Computed values

According to r²SCAN+rVV10, Pr3Si6N11 (P4bm) has a shear modulus of 109 GPa and an elastic modulus (E) of 267 GPa. At the r²SCAN level, Bi6Ni10Sr (Pnma) shows a shear modulus of 19 GPa and an elastic modulus (E) of 53 GPa. At the r²SCAN level, Al8Sn (I4/mmm) shows a calculated energy band gap of 0.00 eV. According to r²SCAN+rVV10, Cd7Hg8S8Te8Ti (P1) has a formation energy from the elements of -0.40 eV/atom. At the r²SCAN level, a NPtTi2(010) slab (Cmcm) shows a r²SCAN adsorption energy of F of -1.508 eV. According to PBEsol, at the ground state's structure, pyrochlore Lu2O7Sn2 has a Ce(III) 5d level depth below EC (est.) of -0.72 eV. At the LDA level, a La5Pb3(0001) slab (P63/mcm) shows an electron work function of 2.69 eV. According to r²SCAN, Ba24MnMo7O48 (P1) (remark: the magnetic order is undecided) has a net magnetic moment μ of 0.04 Bohr magnetons per atom.